Calculated properties

crystal  method  result
cubic LaCd(111)/InSe(0001) (P-6m2) junction  r2SCAN+rVV10  shortest distance across the interface 2.79 Å; interface dipole -3.16 eV
hexagonal C(0001)/cubic LiI(100) junction  r2SCAN+rVV10  shortest distance across the interface 3.71 Å; interface dipole -0.188 eV
NiAs-type RhTe(10-11)/hexagonal CaAgAs(10-10) junction  r2SCAN+rVV10  shortest distance across the interface 2.43 Å
orthorhombic Y3Ge4(001)/tetragonal TlInSe2(100) junction  r2SCAN+rVV10  shortest distance across the interface 2.76 Å; interface dipole -1.45 eV
L12 CuAu3(100)/monoclinic Al2O3(100) junction  r2SCAN+rVV10  shortest distance across the interface 2.61 Å; interface dipole 1.39 eV
fcc Au(100)/skutterudite IrAs3(100) junction  r2SCAN+rVV10  shortest distance across the interface 2.40 Å; interface dipole -0.0320 eV
orthorhombic Cu3Sn(001)/rhombohedral CsICl2(01-12) junction  r2SCAN+rVV10  shortest distance across the interface 2.39 Å; interface dipole -0.757 eV
hexagonal Ti(0001)/cubic AlP(111)A junction  r2SCAN+rVV10  shortest distance across the interface 2.41 Å; interface dipole -0.110 eV
face-centered cubic Ag(100)/β-YSF(0001) junction, lattice match 4  r2SCAN+rVV10  shortest distance across the interface 2.53 Å; interface dipole -0.251 eV
hexagonal Tc(10-10)/tetragonal ZnSnP2(101) junction  r2SCAN+rVV10  shortest distance across the interface 2.31 Å; interface dipole -0.335 eV
orthorhombic YGe(001)/tetragonal Cu2ZnGeS4(110) junction  r2SCAN+rVV10  shortest distance across the interface 2.43 Å; interface dipole -1.20 eV
cubic AuZn(100)/stannite Cu2CdGeTe4(001) junction  r2SCAN+rVV10  shortest distance across the interface 2.43 Å; interface dipole -0.206 eV
hexagonal Pt2Ge(10-10)/tetragonal ScVO4(101) junction  r2SCAN+rVV10  shortest distance across the interface 1.97 Å; interface dipole 0.884 eV
α-W(110)/triclinic HfZrO4(101) [baddeleyite (-101)] junction, lattice match 3  r2SCAN+rVV10  shortest distance across the interface 1.90 Å; interface dipole 1.19 eV
orthorhombic Co2Si(101)/orthorhombic Sr2Si(001) junction  r2SCAN+rVV10  shortest distance across the interface 2.20 Å; interface dipole 2.66 eV
AuCu3-type TmIn3(100)/cubic RbH(100) junction  r2SCAN+rVV10  shortest distance across the interface 2.16 Å; interface dipole 3.43 eV
hexagonal LaZn5(0001)/monoclinic Te2O5(001) junction  r2SCAN+rVV10  shortest distance across the interface 2.04 Å; interface dipole -1.40 eV
cubic AuZn(100)/orthorhombic GeAsSe(001) junction  r2SCAN+rVV10  shortest distance across the interface 2.44 Å; interface dipole -0.251 eV
face-centered cubic Ag(111)/β-Ba2TiO4(10-1) junction  r2SCAN+rVV10  shortest distance across the interface 2.22 Å; interface dipole 1.74 eV
tetragonal Mo5Si3(101)/monoclinic ScAl3N4(010) [wurtzite (11-20)] junction  r2SCAN+rVV10  shortest distance across the interface 1.77 Å; interface dipole 1.38 eV
fcc Au(110)/trigonal SiO2(01-11) junction  r2SCAN+rVV10  shortest distance across the interface 2.12 Å
Fm-3m Co(111) on R-3m GeSb2Te4(0001)  r2SCAN+rVV10  shortest distance across the interface 2.63 Å; interface dipole 0.941 eV
P63/mmc Ti(10-10) on I4/mmm Ba2ZrO4(001)  r2SCAN+rVV10  shortest distance across the interface 1.94 Å; interface dipole 3.54 eV
cubic NbN(100)/rhombohedral ZnPtF6(11-20) junction  r2SCAN+rVV10  shortest distance across the interface 2.00 Å; interface dipole -3.61 eV